{"compound": "boron monoarsenide", "space_group": "#216", "system": "under uniaxial tension along [210], all other stress components relaxed", "method": "RPBE", "true tensile stress (at 1% tensile strain) [GPa]": 2.62, "true tensile stress (at 2.5% tensile strain) [GPa]": 6.38, "true tensile stress (at 5% tensile strain) [GPa]": 12.1, "true tensile stress (at 7.5% tensile strain) [GPa]": 17.1, "true tensile stress (at 10% tensile strain) [GPa]": 21.4, "true tensile stress (at 12.5% tensile strain) [GPa]": 24.9}
{"compound": "free-standing ZrO₂ slab (parent phase: polar orthorhombic Pca21, orientation: (001), cation layers: 6)", "system": "polar axis c, 1×2 cell, with 2 × (OH⁻ added on the positive face and H⁺ added on the negative face), doped with 1 Y for Zr and 1 interstitial H per 53 Å² cell, dopants in the middle layers", "method": "r²SCAN+rVV10", "remark": "not checked against measurements", "mean change on doping in the bond vectors of cation layer 1 (counted from the polarization's positive face) [Å]": 0.04, "mean change on doping in the bond vectors of cation layer 2 (counted from the polarization's positive face) [Å]": 0.08, "mean change on doping in the bond vectors of cation layer 3 (counted from the polarization's positive face) [Å]": 0.13, "mean change on doping in the bond vectors of cation layer 4 (counted from the polarization's positive face) [Å]": 0.21, "mean change on doping in the bond vectors of cation layer 5 (counted from the polarization's positive face) [Å]": 0.32, "mean change on doping in the bond vectors of cation layer 6 (counted from the polarization's positive face) [Å]": 0.24}
{"compound": "fluorinated α-Al₂O₃(1-102) with 8.2 terminal and 8.2 bridging F per nm²", "system": "etch step *AlF + *O + HF(g) + HF(g) → *AlF-F + *O-H + HF(g), where F is shared with Al (HF splitting its H-F bond over AlF and O, with a second HF as the proton's relay), at a site with one Al that starts bonded to O at 1.83, O at 1.85, O at 1.88, O at 1.94, O at 2.00 and F at 1.93 Å, 1.22 nm² cell", "method": "r²SCAN+rVV10", "remark": "the saddle covers only a later part of the step; the surface is metastable, as it has a lower form", "zero-point correction to the activation barrier (from the adsorbed state) [eV]": 0.09, "zero-point correction to the transition-state energy (relative to the separated reactants) [eV]": 0.22}
{"compound": "ordered Hf₀.₅Zr₀.₅O₂", "space_group": "#7", "system": "point defect v_Hf, μ_tot(q = -2) = 0 μB, μ_tot(q = -3) = 1 μB, q = -3 in a metastable atomic configuration", "method": "HSE06", "remark": "a lower electronic state was found; one charge is never the lowest (negative U); one vibration describes it poorly; from an extrapolated curve; such barriers missed their lab check, and real ones can be far lower", "classical capture barrier from the configuration-coordinate curves (electron capture at charge -2) [eV]": 0.12, "Marcus capture barrier (electron capture at charge -2) [eV]": 0.00}
{"compound": "bare Si(111), with adatoms and rest atoms (2×2)", "system": "N atom (bonded to 2 C and Si, and to Si of the surface) of intact adsorbed SiMe3(NMe2), coverage 0.65 per nm²", "method": "HSE06 ΔSCF on r²SCAN+rVV10 geometries", "remark": "its lab check passed, but had no case like this; the real surface's full reconstruction is left out", "core-level N 1s binding energy (from the vacuum level of the adsorbate-free surface, calibrated to one measured line) [eV]": 405.49}
{"compound": "ZrSiO₄ with an amorphous structure", "system": "reaction Si-O + NH3 → Si-NH2 + H-O of one molecule with one Si-O bond, at one 1.68 Å bond selected for low product energy, attacked Si coordinated by 4 O, leaving O by 1 Si and 2 Zr, its other bonds at 101° and 129° to the breaking bond", "method": "PBE0-D3(BJ) on r²SCAN+rVV10 geometries", "remark": "a learned potential made the glass", "calculated gap of the cell at Γ (before the molecule comes) [eV]": 6.17, "calculated gap of the cell at Γ (with the molecule beside it, before it reacts) [eV]": 6.18, "calculated gap of the cell at Γ (at the transition state) [eV]": 6.24, "calculated gap of the cell at Γ (in the product) [eV]": 6.32}
{"compound": "tetragonal (P42/nmc) Hf0.5Zr0.5O2 with Al on 6.25% of the cation sites and P on 6.25% of the cation sites", "system": "stress-free, one quasi-random Hf14Zr14Al2P2O64 cell", "method": "PBEsol", "remark": "not checked against measurements; the tetragonal cell is distorted, and is tetragonal only on average", "shortest edge of the pseudocubic cell [Å]": 5.028, "middle edge of the pseudocubic cell [Å]": 5.059, "longest edge of the pseudocubic cell [Å]": 5.187}
{"compound": "reaction Al(C2H5)2(EtCp)* → Al(C2H5)2* + (EtCp)* on Al/Ru-terminated RuAl(110)", "method": "harmonic transition-state theory on optB88-vdW//rev-vdW-DF2", "remark": "the same calculation in rev-vdW-DF2 missed its lab check on barriers", "log10 of the backward rate constant in s⁻¹ (300 °C, per site at unit coverages)": 8.7, "log10 of the reaction probability per collision from the gas (300 °C)": 0.0}